First-principles data

At the DFT (PBE) level, In$_3$AlP$_2$As$_2$ in R3m (uniaxial strain ∥ [1$\bar{1}$00]: +1.5%) (remark: doubtful: the gap is so narrow that the bands may be inverted) shows a harmonic mean of the directional hole effective masses of 0.069 m0.

According to rVV10, Ga$_2$NBr in P$\bar{6}$m2 has a harmonic mean of the directional hole effective masses of 1.489 m0.

According to DFT (PBE), Cs3KRb2Cl3Br3 in Cmm2 (+2.4% biaxial strain in the (010) plane) (remark: doubtful) has a harmonic mean of the directional hole effective masses of 1.710 m0.

According to DFT (PBE), InAl$_2$BN$_4$ in P3m1 has a harmonic mean of the directional hole effective masses of 0.705 m0.

At the PBE+U level, Hf$_2$ZrTiS$_8$ in Pmm2 (at p = 4.5 GPa) shows a harmonic mean of the directional hole effective masses of 0.365 m0.

According to PBE+D3, demicheleite-(Cl) (bismuth thiochloride) (at p = 6 GPa) has a harmonic mean of the directional hole effective masses of 0.501 m0.

According to DFT (PBE), NiSnNb$_2$O$_8$ in C2/m (biaxially strained by +1% in the (001) plane) (remark: doubtful) has a harmonic mean of the directional hole effective masses of 7.274 m0.

At the optB88-vdW level, La$_2$LuAlO$_6$ in C2/m (uniaxial strain ∥ [010]: -3.6%) (remark: doubtful) shows a harmonic mean of the directional hole effective masses of 1.279 m0.

According to DFT (PBEsol), ScGaAl$_2$N$_4$ in P3m1 (biaxially strained by -1% in the (0001) plane) has a harmonic mean of the directional hole effective masses of 0.799 m0, an energy relative to the unstrained structure of 2.639 meV per atom and a ⟨σ$_∥$⟩ (tension positive) of -3.592 GPa.

At the DFT (PBEsol) level, Cd$_4$ZnTe$_5$ in Cm (biaxially strained by -1% in the (001) plane) shows a harmonic mean of the directional hole effective masses of 0.150 m0, an energy relative to the unstrained structure of 1.284 meV per atom and a ⟨σ$_∥$⟩ (tension positive) of -0.581 GPa.

According to GLLB-SC, Cs2LiGaH4F2 in C2/m (-1% uniaxial strain along [001]) (remark: doubtful) has a harmonic mean of the directional hole effective masses of 1.339 m0.

According to DFT (LDA), AgHgAsS3 in Cc (-4.5% biaxial strain in the (001) plane) (remark: doubtful) has a harmonic mean of the directional hole effective masses of 1.022 m0.

At the PBE+D3(BJ) level, Sn$_3$S$_4$Se$_2$ in Cm ((001) in-plane biaxial strain of -2.25%, no out-of-plane cell relaxation) shows a harmonic mean of the directional hole effective masses of 0.719 m0, an energy relative to the unstrained structure of 11.90 meV per atom and a ⟨σ$_∥$⟩ (tension positive) of -3.718 GPa.

At the DFT (LDA) level, RbNaPb$_2$Cl$_6$ in P4/mmm (at p = 1.5 GPa) shows a harmonic mean of the directional hole effective masses of 0.114 m0.

At the PBE+D3 level, Ca5ZnO6 in P-6m2 (-1.5% biaxial strain in the (0001) plane) shows a harmonic mean of the directional hole effective masses of 3.920 m0.

According to PW91, ScIn$_3$O$_6$ in Cm has a harmonic mean of the directional hole effective masses of 2.463 m0.

According to DFT (PBEsol), alpha-V2O5 in Pmmn (-3.6% biaxial strain in the (001) plane) has a harmonic mean of the directional hole effective masses of 3.260 m0, an energy relative to the unstrained structure of 25.09 meV per atom and a ⟨σ$_∥$⟩ (tension positive) of -8.781 GPa.

At the vdW-DF-cx level, CdMnS$_2$ in Cm shows a harmonic mean of the directional hole effective masses of 0.308 m0 and a maximum spin magnetic moment on a single atom of 4.437 Bohr magnetons.

According to DFT (r2SCAN), CdZnSSe in P3m1 (biaxially strained by +1.5% in the (11$\bar{2}$0) plane) has a harmonic mean of the directional hole effective masses of 0.392 m0, an energy relative to the unstrained structure of 3.134 meV per atom and a ⟨σ$_∥$⟩ (tension positive) of 1.547 GPa.

According to DFT (PBE), Ga4ScAlN6 in Cm (remark: doubtful) has a harmonic mean of the directional hole effective masses of 0.550 m0.

According to DFT (r2SCAN), KTaS$_3$ in R3m has a harmonic mean of the directional hole effective masses of 0.674 m0.

At the DFT (LDA) level, SbAlO$_3$ in P4mm (at p = 2 GPa) shows a harmonic mean of the directional hole effective masses of 0.406 m0.

According to DFT (PBEsol), In$_2$PO$_5$ in P$\bar{1}$ (biaxially strained by -1.5% in the (001) plane) (remark: doubtful) has a harmonic mean of the directional hole effective masses of 2.314 m0.

According to GLLB-SC, SnGeS$_2$ in Pmn2$_1$ has a harmonic mean of the directional hole effective masses of 0.358 m0.